DFT results

An unsupported (100) film with a thickness of 1.24 nm, made of CoSi2 [Fm-3m] (9 atomic layers, Si-terminated on both sides, ordered Cl adlayer of 7.1 atoms/nm² on the top surface, T = 300 K, transport along [011], projected onto atomic spheres) was studied in r²SCAN, where its ballistic conductance projected onto the Cl adsorbate, normalized to the total equals 1.4 %, its relative contribution of atomic layer 1 from the top (silicon) to the ballistic conductance equals 8.1 %, its relative contribution of atomic layer 2 from the top (cobalt) to the ballistic conductance equals 18.5 %, its relative contribution of atomic layer 3 from the top (silicon) to the ballistic conductance equals 4.1 %, its relative contribution of atomic layer 4 from the top (cobalt) to the ballistic conductance equals 13.5 % and its relative contribution of atomic layer 5 from the top (silicon) to the ballistic conductance equals 4.1 %.
An unsupported (111) film with a thickness of 0.62 nm, made of Cu [Fm-3m] (3 atomic layers thick, top surface covered by an ordered hydrogen overlayer at 9 atoms nm⁻², T = 300 K, current ∥ [10-1], from atomic-sphere projections) was studied in r²SCAN, where its ballistic conductance projected onto the H adsorbate, normalized to the total equals 1.9 %, its G_layer/G_total (ballistic, layer 1 from the top) equals 32.9 %, its G_layer/G_total (ballistic, layer 2 from the top) equals 30.9 % and its G_layer/G_total (ballistic, layer 3 from the top) equals 34.2 %.